At the r2SCAN level, ErZrIr6 [#123] shows a shear modulus of 133 GPa and a Young's modulus of 341 GPa.
At the r2SCAN level, YCuGa3 [I4mm] shows a shear modulus of 44 GPa and a Young's modulus of 115 GPa.
According to r2SCAN, Na5Mg6Zn4Al5S20 [#82] has a shear modulus of 19 GPa and a Young's modulus of 51 GPa.
According to r2SCAN, Hf6RuSb2 [#189] has a shear modulus of 66 GPa and a Young's modulus of 171 GPa.
According to r2SCAN, TiCoB3 [#63] has a shear modulus of 228 GPa and a Young's modulus of 539 GPa.
According to r2SCAN, ordered NiGe0.25Si0.75 [#11] has a shear modulus of 85 GPa and a Young's modulus of 220 GPa.
At the r2SCAN level, Y4HfC9 [#139] shows a shear modulus of 54 GPa and a Young's modulus of 143 GPa.
At the r2SCAN level, HfTaNi2Al2 [#36] shows a shear modulus of 95 GPa and a Young's modulus of 240 GPa.
According to r2SCAN, Hf3ZnN [Pm-3m] has a shear modulus of 72 GPa and a Young's modulus of 189 GPa.
According to r2SCAN, Li2HfO3 [C2/c] has a shear modulus of 69 GPa and a Young's modulus of 173 GPa.
At the r2SCAN+rVV10 level, La3S4Br [#62] shows a shear modulus of 32 GPa and a Young's modulus of 82 GPa.
At the r2SCAN level, RaNdFe2O5 [#123] shows a shear modulus of 76 GPa and a Young's modulus of 195 GPa.
According to r2SCAN, ScTi14Re5OsB18 [#38] has a shear modulus of 190 GPa and a Young's modulus of 457 GPa.
At the r2SCAN level, Cd3GeO5 [#129] shows a shear modulus of 39 GPa and a Young's modulus of 107 GPa.
According to r2SCAN, Zr6BeGe2 [#189] has a shear modulus of 62 GPa and a Young's modulus of 158 GPa.
At the r2SCAN level, Mo2NiB2 [Immm] shows a shear modulus of 195 GPa and a Young's modulus of 486 GPa.
At the PBEsol level, CaNb2O4 [Pbcm] shows a shear modulus of 74 GPa and a Young's modulus of 192 GPa.
At the r2SCAN level, rhombohedral LaAlO3 [#167] shows a shear modulus of 110 GPa and a Young's modulus of 280 GPa.
At the r2SCAN level, ErIr3B2 [#191] shows a shear modulus of 136 GPa and a Young's modulus of 350 GPa.
According to r2SCAN, CaCdHf2O6 [#26] has a shear modulus of 89 GPa and a Young's modulus of 229 GPa.
At the r2SCAN level, ZrTa2B6 [P6/mmm] shows a shear modulus of 230 GPa and a Young's modulus of 546 GPa.
At the r2SCAN level, ZrTiSi [Fmmm] shows a shear modulus of 97 GPa and a Young's modulus of 235 GPa.
At the r2SCAN level, Tl2Ge2O7 [#74] shows a shear modulus of 71 GPa and a Young's modulus of 189 GPa.
At the r2SCAN+rVV10 level, Lu6CuSn2 [P-62m] shows a shear modulus of 36 GPa and a Young's modulus of 92 GPa.
According to PBEsol, NiCuAl3 [#156] has a shear modulus of 89 GPa and a Young's modulus of 217 GPa.
According to r2SCAN+rVV10, Cr3N2 [#167] has a shear modulus of 106 GPa and a Young's modulus of 266 GPa.
According to r2SCAN, CdIn2GeN4 [#121] has a shear modulus of 63 GPa and a Young's modulus of 166 GPa.
At the r2SCAN+rVV10 level, Nb3N2 [#182] shows a shear modulus of 134 GPa and a Young's modulus of 349 GPa.
At the r2SCAN level, YGa2 [P42/mmc] shows a shear modulus of 60 GPa and a Young's modulus of 145 GPa.
According to r2SCAN, Y3Pa4C10 [C2/m] has a shear modulus of 70 GPa and a Young's modulus of 183 GPa.
According to r2SCAN, Ti2WIn [#225] has a shear modulus of 52 GPa and a Young's modulus of 141 GPa.
According to r2SCAN, CaIn2 [#194] has a shear modulus of 34 GPa and a Young's modulus of 81 GPa.